| crystal | space group | case | functional | ratio of coherences' conductivity κC to total lattice thermal conductivity at room temperature (Boltzmann equation, machine-learned force field) [%] | proportion of heat-carrying phonon scattering due to 4-phonon interactions at room temperature (Peierls-Boltzmann equation, machine-learning force field) [%] | mean free path above which phonons carry half of the heat at room temperature (Boltzmann transport, machine-learned potential) [nm] | a-axis lattice thermal conductivity at room temperature (BTE, machine-learned potential) [W/(m K)] | lattice thermal conductivity along the b axis at room temperature from the Boltzmann transport equation with a machine-learning potential [W/(m K)] | c-axis κ_lat at room temperature from Boltzmann transport with a machine-learned force field [W/(m K)] | experiment |
|---|---|---|---|---|---|---|---|---|---|---|
| Sn5Se7 | P21/m | temperature: 300 | Boltzmann equation in PET-OMAD, on a structure that the potential relaxed and DFT didn't | 19.23 | 7.9 | 12.0 | 0.54 | 1.53 | 0.65 | - |
| CuHg2GaS4 | I-4 | temperature: 300 | Boltzmann equation in PET-MAD, on a structure that the potential relaxed and DFT didn't | 16.18 | 28.6 | 20.1 | 0.73 | 0.73 | 0.66 | - |
| Ag2ZnSnTe4 | I-4 | temperature: 300 | Boltzmann equation in PET-MAD, on a structure that the potential relaxed and DFT didn't | 4.15 | 23.1 | 89.8 | 1.84 | 1.84 | 1.87 | - |
| CuCo4InSe8 | F-43m | temperature: 300 | Boltzmann equation in PET-MAD, on a structure that the potential relaxed and DFT didn't | 2.69 | 4.8 | 76.4 | 6.84 | 6.84 | 6.84 | - |
| MoO2 | Pnma | temperature: 300 | Boltzmann equation in PET-MAD, on a structure that the potential relaxed and DFT didn't | 3.19 | 3.5 | 60.2 | 12.94 | 10.88 | 9.55 | - |
| CuAlO2 | R-3m | temperature: 300 | Boltzmann equation in PET-MAD, on a structure that the potential relaxed and DFT didn't | 0.30 | 9.4 | 85.5 | 51.00 | 51.00 | 77.26 | thermal conductivity 3.5 W/(m K) (delafossite, 298 K) |
| ZnCo2O4 | Fd-3m | temperature: 300 | Boltzmann equation in PET-MAD, on a structure that the potential relaxed and DFT didn't | 1.45 | 4.5 | 170.3 | 54.50 | 54.50 | 54.50 | - |
| Sr2GeS4 | P21 | temperature: 300 | Boltzmann equation in PET-MAD, on a structure that the potential relaxed and DFT didn't | 19.36 | 7.8 | 17.0 | 1.00 | 0.79 | 1.08 | - |